crystal, space group, theory, result
Ga1 Sn2 V2, "Cmce, #64", r2SCAN, avg. Bader charge (V) 0.61 e; avg. Bader charge (Ga) -0.41 e; avg. Bader charge (Sn) -0.41 e
C2 Sb1 Se1 Zr4, "P-6m2, #187", r2SCAN, avg. Bader charge (Zr) 1.71 e; avg. Bader charge (C) -2.22 e; avg. Bader charge (Sb) -1.10 e; avg. Bader charge (Se) -1.31 e
Cu2 Ga5 Mg5, "C2/m, #12", r2SCAN, avg. Bader charge (Mg) 1.55 e; avg. Bader charge (Cu) -0.97 e; avg. Bader charge (Ga) -1.16 e
Ca2 Ir1 Zn6, "P-3m1, #164", r2SCAN, avg. Bader charge (Ca) 1.37 e; avg. Bader charge (Ir) -1.51 e; avg. Bader charge (Zn) -0.21 e
C21H17N, "P-1, #2", r2SCAN+rVV10, avg. Bader charge (C) 0.03 e; avg. Bader charge (H) 0.04 e; avg. Bader charge (N) -1.28 e
Fe1 O3 Sc1, "Pnma, #62", r2SCAN+U, avg. Bader charge (Fe) 1.90 e; avg. Bader charge (Sc) 2.10 e; avg. Bader charge (O) -1.33 e
Cu1 S2 Y1, "Pnma, #62", r2SCAN, avg. Bader charge (Y) 2.02 e; avg. Bader charge (Cu) 0.49 e; avg. Bader charge (S) -1.25 e
AcAlWO6, P-31c, r2SCAN, avg. Bader charge (Al) 2.59 e; avg. Bader charge (Ac) 2.44 e; avg. Bader charge (W) 3.16 e; avg. Bader charge (O) -1.36 e
Pr1 Zn5, "P6/mmm, #191", r2SCAN, avg. Bader charge (Pr) 1.42 e; avg. Bader charge (Zn) -0.28 e
Ce1 Cl1 H1 I1, "P-3m1, #164", r2SCAN+rVV10, avg. Bader charge (Ce) 1.88 e; avg. Bader charge (H) -0.59 e; avg. Bader charge (I) -0.57 e; avg. Bader charge (Cl) -0.71 e
Ag1 Fe4 Zr1, "F-43m, #216", r2SCAN, avg. Bader charge (Zr) 1.52 e; avg. Bader charge (Fe) -0.25 e; avg. Bader charge (Ag) -0.52 e
Ca3ScAl8, R3m, r2SCAN, avg. Bader charge (Ca) 1.26 e; avg. Bader charge (Sc) 1.38 e; avg. Bader charge (Al) -0.64 e
Cl2 Cu2 I1 Rb1, "P21/m, #11", r2SCAN+rVV10, avg. Bader charge (Rb) 0.86 e; avg. Bader charge (Cu) 0.46 e; avg. Bader charge (I) -0.36 e; avg. Bader charge (Cl) -0.71 e
Mg1 Mn1 Sc2, "P4/mmm, #123", r2SCAN, avg. Bader charge (Sc) 1.13 e; avg. Bader charge (Mg) -0.15 e; avg. Bader charge (Mn) -2.12 e
Ba2 Bi1 Cl1, "R-3m, #166", r2SCAN+rVV10, avg. Bader charge (Ba) 1.34 e; avg. Bader charge (Bi) -1.78 e; avg. Bader charge (Cl) -0.90 e
Ba1 S6 Sb1 Ta1, "P312, #149", r2SCAN+rVV10, avg. Bader charge (Ba) 1.58 e; avg. Bader charge (Ta) 2.26 e; avg. Bader charge (Sb) 1.78 e; avg. Bader charge (S) -0.94 e
Au2 Zn7 Zr3, "R-3m, #166", r2SCAN, avg. Bader charge (Zr) 1.33 e; avg. Bader charge (Au) -1.01 e; avg. Bader charge (Zn) -0.28 e
Cr1 Mo3 W4, "P4/mmm, #123", r2SCAN, avg. Bader charge (W) -0.10 e; avg. Bader charge (Mo) 0.04 e; avg. Bader charge (Cr) 0.28 e
HfNb2Au, P4mm, r2SCAN, avg. Bader charge (Hf) 1.15 e; avg. Bader charge (Nb) 0.16 e; avg. Bader charge (Au) -1.48 e
B8 Bi2 O15, "P-1, #2", r2SCAN, avg. Bader charge (Bi) 2.08 e; avg. Bader charge (B) 2.43 e; avg. Bader charge (O) -1.57 e
Ca1 O3 Ru1, "P6322, #182", r2SCAN, avg. Bader charge (Ca) 1.63 e; avg. Bader charge (Ru) 1.70 e; avg. Bader charge (O) -1.11 e
SrCaLa2Ru, P4/mmm, r2SCAN, avg. Bader charge (Sr) 0.57 e; avg. Bader charge (Ca) 1.15 e; avg. Bader charge (La) 0.40 e; avg. Bader charge (Ru) -2.49 e
RbAg2AuSe2, Pnnm, r2SCAN+rVV10, avg. Bader charge (Rb) 0.80 e; avg. Bader charge (Ag) 0.29 e; avg. Bader charge (Au) -0.12 e; avg. Bader charge (Se) -0.63 e
Zr2V3W, R-3m, r2SCAN, avg. Bader charge (Zr) 1.15 e; avg. Bader charge (V) -0.12 e; avg. Bader charge (W) -1.93 e
Ag1 Ga8 Pd2, "C2/m, #12", r2SCAN, avg. Bader charge (Pd) -0.77 e; avg. Bader charge (Ag) -0.27 e; avg. Bader charge (Ga) 0.23 e
Fe7 Sn8, "P2/m, #10", r2SCAN, avg. Bader charge (Fe) 0.02 e; avg. Bader charge (Sn) -0.01 e
Cs2UB2O7, C2/c, r2SCAN, avg. Bader charge (Cs) 0.90 e; avg. Bader charge (U) 3.07 e; avg. Bader charge (B) 2.41 e; avg. Bader charge (O) -1.38 e
Ga1 Mn1 Pt1, "P-62m, #189", r2SCAN, avg. Bader charge (Mn) 0.90 e; avg. Bader charge (Pt) -1.32 e; avg. Bader charge (Ga) 0.42 e
Mg4 Ni2 Sn5, "P2/m, #10", r2SCAN, avg. Bader charge (Mg) 1.56 e; avg. Bader charge (Ni) -1.45 e; avg. Bader charge (Sn) -0.67 e
Al4 Ga1 Ir3 La2, "P-4m2, #115", r2SCAN, avg. Bader charge (La) 1.57 e; avg. Bader charge (Ir) -3.05 e; avg. Bader charge (Ga) -0.89 e; avg. Bader charge (Al) 1.72 e
Nb2Ru5GeB2, P4/mbm, r2SCAN, avg. Bader charge (Nb) 1.37 e; avg. Bader charge (Ru) -0.48 e; avg. Bader charge (Ge) 0.20 e; avg. Bader charge (B) -0.27 e
Na3 Te8 Th1 Y3, "R-3m, #166", r2SCAN+rVV10, avg. Bader charge (Na) 0.86 e; avg. Bader charge (Y) 1.87 e; avg. Bader charge (Th) 2.06 e; avg. Bader charge (Te) -1.28 e